## In₄Sn₃O₁₂ [P1, No. 1], neutral V_O, site 1a at 0.3 0.76 0.55, O-rich
r2SCAN meta-GGA results
defect formation energy: 3.57 eV

## MnP-type IrSi [Pnma, No. 62], neutral V_Si, Si-rich
r2SCAN meta-GGA results
defect formation energy: 3.22 eV

## Ba₃FeSbO₇ [I4mm, No. 107], neutral V_Fe, Fe-rich
r²SCAN+U results
defect formation energy: 5.53 eV

## SrZnPF [P4/nmm, No. 129], neutral V_P, P-rich
r2SCAN meta-GGA results
defect formation energy: 2.85 eV

## ordered ZnSe₀.₅S₀.₅ [P3m1, No. 156], neutral V_Se, Se-rich
r2SCAN meta-GGA results
defect formation energy: 3.60 eV

## CaAs₂O₆ [P3̄1m, No. 162], neutral V_As, As-rich
r2SCAN meta-GGA results
defect formation energy: 9.97 eV

## RhPdZnAl [P4mm, No. 99], neutral V_Zn, Zn-rich
r2SCAN meta-GGA results
defect formation energy: 1.44 eV

## BaZnTe₂O₇ [Ama2, No. 40], neutral V_O, site 4b at 0.25 0.48 0.97, O-rich
r2SCAN meta-GGA results
defect formation energy: 2.29 eV

## monoclinic SrNb₂O₆, neutral V_Sr, Sr-rich
r2SCAN meta-GGA results
defect formation energy: 10.77 eV

## Co5B16 [Pmma], neutral B vacancy, site 2e at 0.25 0 0.21, B-rich
r2SCAN meta-GGA results
defect formation energy: 0.86 eV

## tetragonal MoO₂, neutral V_Mo, Mo-rich
r²SCAN+U results
defect formation energy: 5.02 eV

## CaH₂P₂O₇ [C2/c, No. 15], neutral V_Ca, Ca-rich
r2SCAN meta-GGA results
defect formation energy: 12.41 eV